Zn3CdS2SeTe (Cm), +0.5% biaxial strain in the (001) plane by Stillinger-Weber (force field) => E_strain 0.491 meV per atom, half-trace of the in-plane stress tensor (compression negative) 0.651 GPa
TiNb₂MoN₄ (No. 156), +0.5% biaxial strain parallel to (11-20) by PET-MAD-S 1.6 (machine-learned potential) => E_strain 0.909 meV per atom, half-trace of the in-plane stress tensor (compression negative) 2.796 GPa
body-centered cubic Ta, +0.5% biaxial strain parallel to (001) by EAM (force field) => E_strain 0.639 meV per atom, half-trace of the in-plane stress tensor (compression negative) 1.138 GPa
Y₂InGa₃N₆ (No. 157), -3% biaxial strain parallel to (0001) by PET-MAD-S 1.6 (machine-learned potential) => E_strain 18.15 meV per atom, half-trace of the in-plane stress tensor (compression negative) -7.152 GPa
Ga₆P₂AsSb₃ (No. 6), -0.8% biaxial strain parallel to (001) by DFT (PBEsol) => E_strain 1.466 meV per atom, half-trace of the in-plane stress tensor (compression negative) -1.118 GPa
Mo₂S₃Se (No. 164), +3% biaxial strain parallel to (0001) by DFT-LDA => E_strain 26.54 meV per atom, half-trace of the in-plane stress tensor (compression negative) 7.569 GPa
Mg₂Ti₃O₈ (No. 186), +0.75% uniaxial strain parallel to [0001] by SevenNet-l3i5 (machine-learned potential) => E_strain 0.261 meV per atom, stress along the uniaxial loading direction (positive for tension) 1.006 GPa
In2GaAsSb2 (Imm2), +0.75% uniaxial strain along [010] by PET-OMAD-S+D3(BJ) (machine-learned potential) => E_strain 0.329 meV per atom, stress along the uniaxial loading direction (positive for tension) 0.473 GPa
WMoSi4 (C2/m), -4.5% biaxial strain in the (001) plane by PET-MAD-S 1.6 (machine-learned potential) => E_strain 89.40 meV per atom, half-trace of the in-plane stress tensor (compression negative) -26.31 GPa
4H-Ge (No. 194), +2.25% biaxial strain parallel to (10-10) by optB88-vdW => E_strain 9.774 meV per atom, half-trace of the in-plane stress tensor (compression negative) 2.744 GPa
tetragonal perovskite SrRuO₃ (No. 140), -1.2% uniaxial strain parallel to [110] by MACE-MPA-0 (machine-learned potential) => E_strain 0.863 meV per atom, stress along the uniaxial loading direction (positive for tension) -1.867 GPa
GeSi₂ (No. 164), +1.2% uniaxial strain parallel to [1-100] by PET-MAD-S 1.6 (machine-learned potential) => E_strain 1.257 meV per atom, stress along the uniaxial loading direction (positive for tension) 1.584 GPa
Ge₅Si₉ (No. 160), -3% biaxial strain parallel to (0001) by MACE-MPA-0 (machine-learned potential) => E_strain 23.22 meV per atom, half-trace of the in-plane stress tensor (compression negative) -6.034 GPa
SnGe₂SiO₈ (No. 35), +2% biaxial strain parallel to (001) by MACE-MPA-0+D3(BJ) (machine-learned potential) => E_strain 8.423 meV per atom, half-trace of the in-plane stress tensor (compression negative) 6.565 GPa
CuMnP (No. 129), -2.4% uniaxial strain parallel to [100] by MACE-MPA-0 (machine-learned potential) => E_strain 1.038 meV per atom, stress along the uniaxial loading direction (positive for tension) -1.147 GPa
CoCu (No. 12), [001]–[010] shear strain: +1.12% by PET-OMat-S (machine-learned potential) => E_strain 0.266 meV per atom, shear stress 0.668 GPa
Al₂PAs (No. 160), -1% biaxial strain parallel to (0001) by GFN1-xTB (tight binding) => E_strain 2.035 meV per atom, half-trace of the in-plane stress tensor (compression negative) -1.545 GPa
GaAlAs2 (P3m1), +2.4% biaxial strain in the (0001) plane by CHGNet 0.3.0 (machine-learned potential) => E_strain 5.103 meV per atom, half-trace of the in-plane stress tensor (compression negative) 1.362 GPa
Co₃ZnSi₅ (No. 156), +3.6% equibiaxial strain in (0001), other strain components zero by GFN1-xTB (tight binding) => E_strain 32.61 meV per atom, half-trace of the in-plane stress tensor (compression negative) 9.165 GPa
In₂GaAlN₄ (No. 156), -0.8% biaxial strain parallel to (0001) by MACE-MPA-0 (machine-learned potential) => E_strain 1.438 meV per atom, half-trace of the in-plane stress tensor (compression negative) -2.142 GPa
ZrTiSe₄, sheet, biaxially strained in plane by +1.6% by DFT-LDA (remark: doubtful: it includes the strain energy of another functional's geometry) => E_strain 20.03 meV per atom
cubic Cs₃Sb, -2.4% uniaxial strain parallel to [110] by DFT (PBEsol) => E_strain 1.017 meV per atom, stress along the uniaxial loading direction (positive for tension) -0.284 GPa
Cd2Hg2STe3 (Pm), +2.4% biaxial strain in the (100) plane by DFT (PBEsol) => E_strain 4.247 meV per atom, half-trace of the in-plane stress tensor (compression negative) 0.836 GPa
Li4ScNbN4 (P2/m), -3% uniaxial strain along [100], other dimensions held by PET-MAD-S 1.6 (machine-learned potential) => E_strain 6.026 meV per atom, stress along the uniaxial loading direction (positive for tension) -7.174 GPa